First-principles data

Ba2Ni3O8 [C2/m, No. 12] / r2SCAN+U shifted to the HSE06 gap / theoretical offset of the absorption onset above the band gap 0.27 eV / direct optical absorption onset E_onset at 10 μm⁻¹ 2.72 eV / 589 nm absorption coefficient due to k-conserving transitions 0.00 per μm / ideal solar cell efficiency η (thickness L = 0.5 μm, direct absorption) 10.9 %
CaBi2O4 [R3m, No. 160] / r2SCAN shifted to the HSE06 gap+SOC / theoretical offset of the absorption onset above the band gap 0.49 eV / direct optical absorption onset E_onset at 10 μm⁻¹ 2.95 eV / 589 nm absorption coefficient due to k-conserving transitions 0.00 per μm / ideal solar cell efficiency η (thickness L = 0.5 μm, direct absorption) 9.7 %
K2BaOsO5 [Immm] / r2SCAN shifted to the HSE06 gap / theoretical offset of the absorption onset above the band gap 0.25 eV / direct optical absorption onset E_onset at 10 μm⁻¹ 2.33 eV / 589 nm absorption coefficient due to k-conserving transitions 0.00 per μm / ideal solar cell efficiency η (thickness L = 0.5 μm, direct absorption) 16.1 %
RbPbIBr2 [P4/mbm] / r2SCAN+rVV10 shifted to the HSE06 gap / theoretical offset of the absorption onset above the band gap 0.05 eV / direct optical absorption onset E_onset at 10 μm⁻¹ 2.97 eV / 589 nm absorption coefficient due to k-conserving transitions 0.00 per μm / ideal solar cell efficiency η (thickness L = 0.5 μm, direct absorption) 17.9 %
NaFe2Mo3O12 [P-1, No. 2] / r2SCAN+U shifted to the HSE06 gap / theoretical offset of the absorption onset above the band gap 0.01 eV / direct optical absorption onset E_onset at 10 μm⁻¹ 3.82 eV / 589 nm absorption coefficient due to k-conserving transitions 0.00 per μm / ideal solar cell efficiency η (thickness L = 0.5 μm, direct absorption) 14.4 %
SrYb(CN2)Br2 [Cm, No. 8] / r2SCAN shifted to the HSE06 gap+SOC / theoretical offset of the absorption onset above the band gap 0.27 eV / direct optical absorption onset E_onset at 10 μm⁻¹ 2.93 eV / 589 nm absorption coefficient due to k-conserving transitions 0.00 per μm / ideal solar cell efficiency η (thickness L = 0.5 μm, direct absorption) 8.9 %
Li4US5 [I4/m, No. 87] / r2SCAN shifted to the HSE06 gap / theoretical offset of the absorption onset above the band gap 0.01 eV / direct optical absorption onset E_onset at 10 μm⁻¹ 2.17 eV / 589 nm absorption coefficient due to k-conserving transitions 2.7 per μm / ideal solar cell efficiency η (thickness L = 0.5 μm, direct absorption) 20.9 %
NaIn4I5 [I4/m, No. 87] / r2SCAN+rVV10 shifted to the HSE06 gap / theoretical offset of the absorption onset above the band gap 0.02 eV / direct optical absorption onset E_onset at 10 μm⁻¹ 2.66 eV / 589 nm absorption coefficient due to k-conserving transitions 0.63 per μm / ideal solar cell efficiency η (thickness L = 0.5 μm, direct absorption) 19.7 %
Sr3In2As4 [Pnnm, No. 58] / r2SCAN+rVV10 shifted to the HSE06 gap / theoretical offset of the absorption onset above the band gap 0.10 eV / direct optical absorption onset E_onset at 10 μm⁻¹ 2.22 eV / 589 nm absorption coefficient due to k-conserving transitions 7.3 per μm / ideal solar cell efficiency η (thickness L = 0.5 μm, direct absorption) 23.8 %
Rb2KUS4 [P2/m] / r2SCAN+rVV10 shifted to the HSE06 gap / theoretical offset of the absorption onset above the band gap 0.51 eV / direct optical absorption onset E_onset at 10 μm⁻¹ 3.34 eV / 589 nm absorption coefficient due to k-conserving transitions 0.00 per μm / ideal solar cell efficiency η (thickness L = 0.5 μm, direct absorption) 6.3 %
Ba2NdMoO6 [P-1, No. 2] / r2SCAN+U shifted to the HSE06 gap (remark: 4f levels left out) / theoretical offset of the absorption onset above the band gap 1.82 eV / direct optical absorption onset E_onset at 10 μm⁻¹ 3.13 eV / 589 nm absorption coefficient due to k-conserving transitions 0.29 per μm / ideal solar cell efficiency η (thickness L = 0.5 μm, direct absorption) 7.5 %
CsTc(SO4)2 [P-3] / r2SCAN shifted to the HSE06 gap / theoretical offset of the absorption onset above the band gap 0.04 eV / direct optical absorption onset E_onset at 10 μm⁻¹ 4.59 eV / 589 nm absorption coefficient due to k-conserving transitions 0.00 per μm / ideal solar cell efficiency η (thickness L = 0.5 μm, direct absorption) 9.1 %